Relaxed structures from a DFT study of an ordered monolayer of the aminosilane C8H21NSi (O-H* + R-SiMe2(NMe2) → O-SiMe2R* + HNMe2, R = butyl) on Si(111), with one OH on each top Si atom

They can include metastable forms, forms that only their symmetry keeps from distorting, and reference structures, such as a clean host or a free molecule. Many lattices were held, and may come from another functional. Learned potentials proposed many of the starting structures, and made any amorphous part.

A slab (12 C, 38 H, 5 O and 32 Si atoms), relaxed in rev-vdW-DF2 with the first 15 atoms held:
87
Lattice="-7.6874 6.6574 0 -5.7655 -3.3287 0 0 0 42" pbc="T T F"
H -3.844 -2.219 1
H -9.609 1.11 1
H -5.766 1.11 1
H -1.922 1.11 1
H -7.688 4.439 1
Si -3.844 -2.219 2.495
Si -9.609 1.11 2.495
Si -5.766 1.11 2.495
Si -1.922 1.11 2.495
Si -7.687 4.438 2.495
Si -7.687 0 3.28
Si -3.844 0 3.28
Si 0 0 3.28
Si -9.609 3.329 3.28
Si -5.766 3.329 3.28
Si -7.674 -0.007 5.63
Si -3.854 -0.024 5.617
Si -9.622 3.33 5.642
Si -5.773 3.359 5.621
Si -5.759 -3.326 5.675
Si -3.86 2.205 6.322
Si -1.934 -1.11 6.442
Si -7.68 2.224 6.381
Si -5.761 -1.098 6.487
Si -11.519 2.223 6.514
Si -3.868 2.146 8.635
Si -7.664 2.213 8.721
Si -1.966 -1.135 8.809
Si -5.769 -1.081 8.877
Si -11.494 2.182 8.923
Si -9.495 0.976 9.476
Si -1.961 1.104 9.501
Si -7.726 4.408 9.532
Si -5.763 1.185 9.646
Si -3.879 -2.235 9.703
O -9.09 0.505 11.063
O -2.142 1.151 11.175
O -7.877 4.268 11.209
O -5.763 1.508 11.27
O -3.985 -2.171 11.366
H -2.509 2.026 11.444
H -8.993 1.221 11.72
H -8.15 5.077 11.684
H -10.988 1.522 12.234
H -9.605 2.67 12.477
H -0.732 0.116 12.649
H -5.95 -0.995 12.663
Si -5.771 1.443 12.939
C -10.576 2.321 12.868
H -7.721 2.943 12.945
Si -11.691 3.809 12.892
H -3.266 1.244 13.237
H -7.429 -0.348 13.381
C -6.333 -0.273 13.397
H -3.861 2.92 13.404
C -7.645 6.554 13.405
C -4.081 1.866 13.628
H -7.614 5.471 13.613
C -6.972 2.683 13.706
H -3.614 -0.615 13.899
H -10.419 1.919 13.882
H -6.421 3.623 13.893
H -9.855 5.047 13.896
C -3.254 -1.632 14.105
H -6.064 -2.941 14.329
H -6 -0.572 14.403
H -4.103 1.759 14.727
H -8.217 1.295 14.843
C -7.664 2.24 15.007
H -8.432 2.99 15.284
C -3.479 -1.973 15.585
H -4.558 -1.905 15.827
H -10.88 3.634 15.794
H -5.981 1.273 15.986
C -6.73 2.056 16.206
H -2.954 -0.003 16.299
H -9.308 5.495 16.332
H -6.158 2.99 16.368
C -2.703 -1.055 16.535
H -8.038 0.736 17.346
C -7.487 1.682 17.481
H -8.225 2.46 17.744
C -2.989 -1.341 18.008
H -4.058 -1.198 18.238
H -6.809 1.557 18.339
H -10.418 4.276 18.267
H -2.412 -0.678 18.671

A slab (12 C, 38 H, 5 O and 32 Si atoms), relaxed in rev-vdW-DF2 with the first 15 atoms held:
87
Lattice="-7.6874 6.6574 0 -5.7655 -3.3287 0 0 0 42" pbc="T T F"
H -3.844 -2.219 1
H -9.609 1.11 1
H -5.766 1.11 1
H -1.922 1.11 1
H -7.688 4.439 1
Si -3.844 -2.219 2.495
Si -9.609 1.11 2.495
Si -5.766 1.11 2.495
Si -1.922 1.11 2.495
Si -7.687 4.438 2.495
Si -7.687 0 3.28
Si -3.844 0 3.28
Si 0 0 3.28
Si -9.609 3.329 3.28
Si -5.766 3.329 3.28
Si -7.675 -0.005 5.63
Si -3.854 -0.024 5.615
Si -9.62 3.329 5.642
Si -5.774 3.358 5.623
Si -5.758 -3.325 5.675
Si -3.86 2.204 6.321
Si -1.935 -1.109 6.438
Si -7.68 2.225 6.388
Si -5.762 -1.097 6.485
Si -11.518 2.223 6.513
Si -3.868 2.145 8.634
Si -7.668 2.218 8.731
Si -1.969 -1.133 8.802
Si -5.771 -1.08 8.874
Si -11.494 2.182 8.923
Si -9.497 0.972 9.479
Si -1.961 1.103 9.5
Si -7.73 4.416 9.532
Si -5.765 1.186 9.647
Si -3.882 -2.232 9.698
O -9.095 0.485 11.061
O -2.131 1.147 11.176
O -7.888 4.301 11.211
O -5.758 1.503 11.272
O -3.987 -2.163 11.361
H -2.501 2.022 11.444
H -8.183 5.115 11.666
H -9.098 1.175 11.753
H -11.024 1.53 12.217
H -9.617 2.667 12.415
H -5.949 -0.988 12.68
H -0.723 0.147 12.686
C -10.577 2.321 12.838
Si -5.779 1.449 12.94
H -7.74 2.932 12.92
Si -11.679 3.82 12.887
H -3.272 1.27 13.223
H -7.43 -0.349 13.402
C -6.334 -0.266 13.412
H -3.879 2.934 13.45
C -7.625 6.571 13.427
C -4.091 1.871 13.638
H -7.598 5.485 13.617
C -6.987 2.695 13.684
H -10.393 1.917 13.846
H -6.444 3.643 13.846
H -3.56 -0.609 13.892
H -9.815 5.033 13.856
C -3.209 -1.632 14.086
H -6.022 -2.933 14.364
H -5.992 -0.557 14.418
H -4.106 1.729 14.733
H -8.21 1.323 14.867
C -7.669 2.28 14.999
H -8.446 3.028 15.255
C -11.096 4.679 15.569
H -4.473 -1.843 15.846
H -10.876 3.608 15.755
H -5.981 1.359 16.006
C -6.729 2.148 16.2
H -2.727 -0.061 16.296
H -6.158 3.089 16.316
H -9.163 5.35 16.261
C -2.541 -1.132 16.505
H -8.033 0.88 17.4
C -7.477 1.828 17.493
H -8.207 2.619 17.732
C -2.793 -1.428 17.982
H -10.288 4.169 18.212
H -3.84 -1.215 18.254
H -6.792 1.733 18.35
H -2.147 -0.821 18.635

A slab (12 C, 38 H, 5 O and 32 Si atoms), relaxed in rev-vdW-DF2 with the first 15 atoms held:
87
Lattice="-7.6874 6.6574 0 -5.7655 -3.3287 0 0 0 42" pbc="T T F"
H -3.844 -2.219 1
H -9.609 1.11 1
H -5.766 1.11 1
H -1.922 1.11 1
H -7.688 4.439 1
Si -3.844 -2.219 2.495
Si -9.609 1.11 2.495
Si -5.766 1.11 2.495
Si -1.922 1.11 2.495
Si -7.687 4.438 2.495
Si -7.687 0 3.28
Si -3.844 0 3.28
Si 0 0 3.28
Si -9.609 3.329 3.28
Si -5.766 3.329 3.28
Si -5.773 -3.309 5.624
Si -3.873 0.011 5.625
Si -9.582 3.312 5.618
Si -5.769 3.313 5.634
Si -7.682 0 5.688
Si -1.946 -1.113 6.326
Si -11.529 2.224 6.334
Si -5.747 -1.118 6.506
Si -7.672 2.229 6.511
Si -3.856 2.214 6.47
Si -1.977 -1.127 8.643
Si -11.522 2.204 8.653
Si -5.712 -1.162 8.91
Si -3.895 2.179 8.852
Si -7.689 2.261 8.916
Si -9.649 1.096 9.508
Si -1.94 1.054 9.489
Si -7.716 4.588 9.495
Si -11.419 4.324 9.642
Si -5.813 1.051 9.734
O -7.774 5.111 11.096
O -1.964 0.75 11.161
O -9.828 1.088 11.187
O -11.015 4.025 11.244
H -8.454 5.804 11.262
O -5.886 0.867 11.388
H -10.168 1.946 11.514
H -1.902 1.531 11.746
H -8.085 2.961 12.348
H -6.475 3.676 12.386
H -5.549 -1.269 12.506
H -8.601 0.347 12.932
Si -6.374 1.28 12.941
C -7.134 2.966 12.9
Si -11.183 4.149 12.916
H -5.912 -2.933 13.036
H -11.102 1.664 13.138
C -5.269 -2.061 13.215
H -2.455 -0.25 13.174
H -8.948 5.095 13.377
H -7.503 -0.937 13.482
C -2.293 -1.248 13.596
C -7.732 0.136 13.581
H -4.118 2.008 13.603
C -10.827 2.508 13.788
H -7.327 3.355 13.913
C -4.866 1.334 14.047
H -9.744 2.414 13.977
H -5.455 -1.704 14.237
H -4.391 0.359 14.211
H -2.397 -1.19 14.693
H -6.92 5.684 14.921
H -5.148 1.748 15.031
C -8.086 0.413 15.063
C -11.596 2.315 15.113
H -9.169 0.265 15.221
H -7.896 1.473 15.323
H -5.632 4.62 15.487
H -7.549 -1.538 15.812
H -6.245 -0.348 15.93
H -11.526 4.328 15.929
C -7.335 -0.479 16.055
C -11.256 3.301 16.233
H -10.161 3.307 16.397
H -7.306 6.29 17.387
C -7.722 -0.193 17.505
C -11.979 2.962 17.536
H -8.805 -0.336 17.659
H -7.484 0.849 17.778
H -11.693 1.96 17.897
H -7.192 -0.853 18.207
H -11.749 3.686 18.332

A slab (6 C, 20 H, 3 O and 19 Si atoms), relaxed in rev-vdW-DF2 with the first 9 atoms held:
48
Lattice="-5.7655 3.3287 0 -5.7655 -3.3287 0 0 0 42" pbc="T T F"
H -3.844 -2.219 1
H -5.766 1.11 1
H -1.922 1.11 1
Si -3.844 -2.219 2.495
Si -5.766 1.11 2.495
Si -1.922 1.11 2.495
Si -7.687 0 3.28
Si -3.844 0 3.28
Si 0 0 3.28
Si -5.767 -3.308 5.632
Si -7.665 -0.015 5.64
Si -3.863 -0.007 5.633
Si -9.613 -1.105 6.384
Si -1.927 -1.11 6.375
Si -5.754 -1.116 6.52
Si -9.623 -1.096 8.724
Si -1.939 -1.107 8.71
Si -5.752 -1.117 8.935
Si -1.982 1.089 9.536
Si -5.784 1.17 9.543
Si -9.537 1.073 9.627
O -2.197 0.93 11.205
O -5.795 1.415 11.215
O -9.193 0.894 11.251
H -8.47 -1.679 11.629
H -6.679 1.591 11.595
H -6.181 -1.964 12.596
H -5.35 -0.388 12.657
Si -9.517 1.053 12.89
H -4.394 1.983 13.035
C -5.382 -1.396 13.101
H -2.144 -0.372 13.212
H -8.536 -1.061 13.72
C -9.569 -0.66 13.67
H -7.163 1.389 13.668
C -8.094 1.983 13.69
H -5.648 -1.302 14.167
H -2.562 -1.163 14.753
H -5.457 3.009 15.038
C -10.165 -0.641 15.09
H -4.801 0.572 15.149
H -9.648 0.113 15.716
C -4.333 1.333 15.798
H -3.273 1.034 15.905
H -6.085 1.599 17.067
C -5.017 1.339 17.164
H -4.956 0.355 17.655
H -4.556 2.078 17.838

A slab (6 C, 20 H, 3 O and 19 Si atoms), relaxed in rev-vdW-DF2 with the first 9 atoms held:
48
Lattice="-5.7655 3.3287 0 -5.7655 -3.3287 0 0 0 42" pbc="T T F"
H -3.844 -2.219 1
H -5.766 1.11 1
H -1.922 1.11 1
Si -3.844 -2.219 2.495
Si -5.766 1.11 2.495
Si -1.922 1.11 2.495
Si -7.687 0 3.28
Si -3.844 0 3.28
Si 0 0 3.28
Si -7.689 0.003 5.64
Si -3.839 0.008 5.628
Si -5.772 3.32 5.638
Si -9.61 -1.107 6.436
Si -5.753 -1.111 6.401
Si -1.936 -1.109 6.448
Si -5.733 -1.136 8.749
Si -7.71 2.2 8.821
Si -3.839 2.204 8.801
Si -7.653 -2.218 9.54
Si -5.774 1.074 9.526
Si -9.622 1.07 9.646
O -7.523 -2.197 11.226
O -5.854 0.928 11.211
O -9.697 0.974 11.294
H -7.094 -1.392 11.58
H -6.078 1.754 11.683
H -2.095 -0.481 12.796
Si -9.609 1.073 12.956
H -5.511 -0.409 13.071
H -8.736 -1.232 13.295
H -7.177 1.291 13.401
C -8.039 1.975 13.446
H -6.258 -1.983 13.516
H -4.721 2.124 13.487
C -5.355 -1.357 13.61
C -9.565 -0.643 13.728
H -2.349 -0.992 14.484
H -5.225 -1.127 14.68
C -9.407 -0.549 15.258
H -8.527 0.075 15.509
H -2.584 0.926 15.545
H -10.282 -0.028 15.692
H -4.341 0.782 15.688
C -3.482 1.426 15.951
C -3.365 1.545 17.47
H -8.268 -1.157 17.751
H -3.234 0.562 17.947
H -4.266 2.01 17.902

A slab (6 C, 20 H, 3 O and 19 Si atoms), relaxed in rev-vdW-DF2 with the first 9 atoms held:
48
Lattice="-5.7655 3.3287 0 -5.7655 -3.3287 0 0 0 42" pbc="T T F"
H -3.844 -2.219 1
H -5.766 1.11 1
H -1.922 1.11 1
Si -3.844 -2.219 2.495
Si -5.766 1.11 2.495
Si -1.922 1.11 2.495
Si -7.687 0 3.28
Si -3.844 0 3.28
Si 0 0 3.28
Si -7.705 0.017 5.64
Si -3.83 0.011 5.64
Si -5.764 3.305 5.629
Si -5.772 -1.12 6.333
Si -9.608 -1.107 6.475
Si -1.919 -1.097 6.477
Si -5.774 -1.128 8.649
Si -9.597 -1.102 8.863
Si -1.912 -1.087 8.866
Si -5.752 1.04 9.518
Si -7.641 -2.169 9.636
Si -3.883 -2.178 9.56
O -4.021 -2.069 11.243
O -5.66 0.736 11.185
O -7.493 -1.937 11.273
H -4.473 -1.241 11.518
H -6.447 0.268 11.533
H -7.99 2.041 12.811
Si -7.655 -2.152 12.93
H -6.295 2.522 12.93
H -9.522 -0.532 13.006
H -4.379 1.14 13.141
C -1.533 -0.615 13.353
H -5.323 -1.413 13.506
C -3.567 1.808 13.459
H -6.457 -0.028 13.58
C -6.345 -1.105 13.776
H -3.608 1.915 14.557
H -9.12 1.214 14.792
H -6.439 -1.231 14.869
C -7.313 2.386 14.862
H -6.642 1.531 15.066
H -3.622 -0.431 15.243
C -2.94 -1.286 15.395
H -1.129 -0.104 15.452
C -2.933 -1.683 16.87
H -8.054 0.766 17.04
H -3.944 -1.935 17.227
H -2.549 -0.864 17.5

A slab (12 C, 42 H, 7 O and 44 Si atoms), relaxed in rev-vdW-DF2 with the first 21 atoms held:
105
Lattice="-9.6092 9.9862 0 -5.7655 -3.3287 0 0 0 42" pbc="T T F"
H -3.844 -2.219 1
H -9.609 1.11 1
H -5.766 1.11 1
H -1.922 1.11 1
H -11.531 4.439 1
H -7.688 4.439 1
H -9.609 7.768 1
Si -3.844 -2.219 2.495
Si -9.609 1.11 2.495
Si -5.766 1.11 2.495
Si -1.922 1.11 2.495
Si -11.531 4.438 2.495
Si -7.687 4.438 2.495
Si -9.609 7.767 2.495
Si -7.687 0 3.28
Si -3.844 0 3.28
Si 0 0 3.28
Si -9.609 3.329 3.28
Si -5.766 3.329 3.28
Si -11.531 6.657 3.28
Si -7.687 6.657 3.28
Si -7.686 0.015 5.638
Si -3.823 -0.001 5.639
Si -9.599 3.302 5.624
Si -11.549 6.674 5.632
Si -7.661 6.667 5.628
Si -9.617 9.975 5.64
Si -5.766 3.332 5.651
Si -9.609 5.544 6.299
Si -5.761 -1.108 6.385
Si -3.838 2.222 6.427
Si -13.462 5.553 6.445
Si -1.921 -1.11 6.498
Si -7.684 2.226 6.483
Si -5.756 5.554 6.464
Si -9.595 5.507 8.603
Si -5.75 -1.117 8.723
Si -3.815 2.211 8.784
Si -13.449 5.548 8.816
Si -5.744 5.554 8.843
Si -7.682 2.217 8.872
Si -11.519 8.85 8.9
Si -5.734 1.08 9.546
Si -11.484 4.481 9.537
Si -7.714 4.476 9.547
Si -9.576 7.65 9.517
Si -3.886 -2.218 9.628
Si -9.611 1.077 9.642
Si -1.879 1.123 9.58
O -5.695 0.863 11.221
O -7.885 4.613 11.219
O -11.357 4.659 11.213
O -9.502 7.156 11.159
O -4.054 -2.192 11.269
O -9.675 0.919 11.281
O -1.774 1.191 11.268
H -10.798 5.423 11.471
H -8.281 5.475 11.478
H -7.059 -1.349 11.594
H -5.417 1.634 11.753
H -9.267 7.837 11.825
H -13.322 5.199 12.556
H -7.869 2.899 12.783
Si -9.613 1.138 12.934
Si -13.556 7.621 12.915
H -1.987 -0.854 13.002
H -3.379 2.031 13.037
H -11.086 3.142 13.046
H -11.097 7.419 13.139
H -6.259 4.961 13.158
H -9.196 8.998 13.16
H -7.157 1.328 13.269
C -13.869 5.808 13.302
C -8.019 1.999 13.402
H -5.223 -0.288 13.46
C -5.33 5.458 13.48
C -11.848 8.158 13.457
H -6.273 -1.736 13.565
C -3.908 2.742 13.702
C -5.264 -1.342 13.769
H -4.966 2.411 13.75
H -7.836 6.563 14.183
H -8.048 2.31 14.46
H -5.345 5.542 14.58
H -11.784 8.257 14.553
C -13.495 5.323 14.711
H -12.396 5.369 14.832
H -5.112 -1.382 14.862
H -9.308 7.195 14.938
H -2.892 0.559 15.016
C -8.204 7.222 14.99
H -8.008 -0.328 15.071
C -3.297 2.672 15.112
H -13.917 6.001 15.479
C -3.347 1.272 15.727
H -4.402 0.961 15.84
H -3.81 3.384 15.788
C -7.736 6.685 16.341
H -6.636 6.692 16.408
H -8.072 5.649 16.502
H -1.569 1.469 16.969
C -2.629 1.186 17.073
H -8.124 7.297 17.171
H -2.665 0.167 17.489
H -3.083 1.866 17.813

A slab (12 C, 42 H, 7 O and 44 Si atoms), relaxed in rev-vdW-DF2 with the first 21 atoms held:
105
Lattice="-9.6092 3.3287 0 -7.6873 -6.6574 0 0 0 42" pbc="T T F"
H -9.609 -5.547 1
H -15.375 -2.219 1
H -11.531 -2.219 1
H -7.688 -2.219 1
H -3.844 -2.219 1
H -9.609 1.11 1
H -5.766 1.11 1
Si -9.609 -5.548 2.495
Si -15.375 -2.219 2.495
Si -11.531 -2.219 2.495
Si -7.687 -2.219 2.495
Si -3.844 -2.219 2.495
Si -9.609 1.11 2.495
Si -5.766 1.11 2.495
Si -13.453 -3.329 3.28
Si -9.609 -3.329 3.28
Si -5.766 -3.329 3.28
Si -11.531 0 3.28
Si -7.687 0 3.28
Si -3.844 0 3.28
Si 0 0 3.28
Si -13.462 -3.356 5.624
Si -17.286 -3.329 5.645
Si -9.622 -3.348 5.625
Si -5.778 -3.294 5.64
Si -11.536 0.018 5.613
Si -7.653 0.007 5.653
Si -3.852 -0.001 5.658
Si -13.465 -1.125 6.32
Si -9.607 -1.111 6.318
Si -7.688 -4.43 6.418
Si -1.917 -1.101 6.44
Si -11.544 -4.441 6.462
Si -7.687 2.219 6.487
Si -5.749 -1.1 6.555
Si -13.467 -1.185 8.63
Si -9.629 -1.134 8.629
Si -11.548 -4.452 8.842
Si -7.695 -4.423 8.774
Si -1.913 -1.135 8.809
Si -7.69 2.224 8.879
Si -5.741 -1.114 8.993
Si -9.601 -5.563 9.545
Si -3.778 -2.378 9.54
Si -11.537 -2.201 9.498
Si -9.607 1.015 9.525
Si -15.381 -2.17 9.579
Si -7.767 -2.201 9.557
Si -5.773 1.157 9.761
O -3.485 -2.926 11.124
O -9.57 -5.636 11.24
O -8.069 -2.175 11.218
O -11.573 -2.051 11.171
O -15.321 -1.924 11.208
O -9.607 0.623 11.174
H -11.989 -1.194 11.436
O -5.836 1.381 11.422
H -8.623 -1.414 11.499
H -9.54 -4.765 11.683
H -3.544 -2.267 11.843
H -9.557 1.375 11.8
H -5.221 -1.353 12.241
H -3.576 -0.576 12.185
H -0.11 -0.095 12.271
H -11.27 -3.728 12.716
Si -15.592 -1.997 12.84
C -4.504 -0.705 12.77
Si -5.212 1.013 12.932
H -8.362 2.242 12.909
C -16.667 -3.519 13.094
H -7.954 -3.775 13.154
H -6.41 -2.917 13.186
H -13.207 -2.634 13.155
H -8.288 0.114 13.346
C -11.511 -4.49 13.475
C -6.91 -3.846 13.493
H -1.877 -1.177 13.505
H -10.61 -5.093 13.68
C -13.928 -2.005 13.692
H -4.263 -1.151 13.749
H -13.522 -0.978 13.703
H -7.118 -1.103 13.818
H -10.354 0.957 14.132
C -7.581 -0.16 14.151
C -6.509 0.928 14.295
H -11.769 -3.955 14.402
H -10.151 -1.216 14.438
C -10.825 1.928 14.361
C -9.751 3.018 14.415
H -6.961 1.912 14.506
H -8.319 -6.004 14.649
H -6.901 -3.89 14.597
H -13.995 -2.347 14.739
H -9.023 -2.469 14.983
H -5.886 0.703 15.188
C -9.458 -1.493 15.251
H -9.057 2.82 15.254
C -8.366 -0.437 15.438
H -2.803 -2.31 15.562
C -2.042 -1.517 15.64
H -8.808 0.505 15.809
H -2.56 -0.569 15.865
H -10.054 -1.628 16.167
H -7.659 -0.768 16.222
H -11.012 1.572 16.506

A slab (12 C, 42 H, 7 O and 44 Si atoms), relaxed in rev-vdW-DF2 with the first 21 atoms held:
105
Lattice="-9.6092 9.9862 0 -5.7655 -3.3287 0 0 0 42" pbc="T T F"
H -3.844 -2.219 1
H -9.609 1.11 1
H -5.766 1.11 1
H -1.922 1.11 1
H -11.531 4.439 1
H -7.688 4.439 1
H -9.609 7.768 1
Si -3.844 -2.219 2.495
Si -9.609 1.11 2.495
Si -5.766 1.11 2.495
Si -1.922 1.11 2.495
Si -11.531 4.438 2.495
Si -7.687 4.438 2.495
Si -9.609 7.767 2.495
Si -7.687 0 3.28
Si -3.844 0 3.28
Si 0 0 3.28
Si -9.609 3.329 3.28
Si -5.766 3.329 3.28
Si -11.531 6.657 3.28
Si -7.687 6.657 3.28
Si -7.675 0.014 5.635
Si -3.838 -0.012 5.641
Si -0.013 -0.008 5.639
Si -9.598 3.299 5.635
Si -5.777 3.346 5.645
Si -11.546 6.675 5.63
Si -7.649 6.662 5.632
Si -9.602 5.548 6.295
Si -5.77 -1.118 6.426
Si -3.847 2.229 6.364
Si -13.465 5.552 6.426
Si -1.925 -1.109 6.494
Si -7.678 2.222 6.491
Si -5.749 5.553 6.508
Si -9.582 5.522 8.597
Si -3.847 2.228 8.692
Si -5.778 -1.122 8.784
Si -13.452 5.548 8.789
Si -7.678 2.216 8.885
Si -5.733 5.554 8.914
Si -11.538 8.849 8.895
Si -11.477 4.512 9.522
Si -9.578 7.671 9.509
Si -3.894 -2.237 9.637
Si -5.718 1.101 9.554
Si -1.969 1.125 9.553
Si -7.724 4.472 9.572
Si -9.578 1.048 9.662
O -5.597 1.06 11.235
O -2.17 1.177 11.24
O -7.956 4.568 11.238
O -11.348 4.787 11.182
O -9.496 7.224 11.167
O -4.02 -2.262 11.283
O -9.456 0.766 11.291
H -10.794 5.565 11.41
H -8.316 5.439 11.516
H -4.678 0.969 11.561
H -2.259 2.09 11.586
H -9.247 7.919 11.81
H -11.024 3.171 12.603
H -13.043 5.135 12.674
Si -9.623 1.136 12.925
Si -13.526 7.583 12.936
H -2.123 -0.677 12.986
H -7.851 2.875 12.977
H -6.261 5.069 12.966
H -6.296 -1.969 13.206
C -11.085 2.257 13.212
H -7.169 1.261 13.283
H -5.034 2.352 13.292
H -11.065 7.674 13.283
C -13.589 5.759 13.399
C -8.026 1.919 13.498
C -11.909 8.348 13.499
H -8.871 8.747 13.497
H -5.403 -0.486 13.564
C -5.403 -1.578 13.732
H -3.315 2.144 13.697
C -4.178 2.831 13.804
H -11.122 2.56 14.272
H -13.124 5.586 14.384
H -8.055 2.114 14.584
H -11.922 8.532 14.587
C -5.508 -1.894 15.235
H -1.884 1.254 15.273
C -4.525 3.006 15.292
H -5.33 -2.973 15.41
H -5.691 1.205 15.417
H -5.383 3.697 15.388
H -7.067 -0.466 15.704
C -6.867 -1.544 15.844
H -4.711 -1.363 15.789
H -3.685 3.486 15.83
H -4.021 1.008 15.952
C -4.886 1.694 15.991
C -6.968 -1.91 17.323
C -5.331 1.893 17.439
H -1.065 0.335 17.471
H -6.233 2.525 17.489
H -2.182 1.692 17.746
H -6.193 -1.396 17.914
H -5.567 0.936 17.93
H -4.547 2.39 18.033
